First-principles data

crystal; space group; method; result
yttrium cobalt boride (Y5Co2B6); No. 166; r2SCAN; interstitial electron count per f.u. 0.90
rubidium platinum selenide (RbPt2Se3); No. 166; r2SCAN+rVV10 shifted to the HSE06 gap; "calculated optical absorption onset relative to Eg 0.06 eV; lowest photon energy with direct absorption coefficient α_dir ≥ 10 μm⁻¹ 2.07 eV; α_direct at λ = 589 nm 12 per μm; ideal PCE at 0.5 μm absorber thickness (direct transitions only) 26.6 %"